At the r²SCAN+D3(BJ) level, Hf3Ti2S2Se8 (C2/m) shows a lattice parameter along the a axis of 13.65 angstrom, a unit-cell edge length b of 3.651 angstrom, a c-axis length of 14.11 angstrom, a density of 6.271 g/cc, an average nearest-neighbour interatomic distance of 2.547 angstrom and an angle between the a and c axes of the conventional cell of 90.97 deg.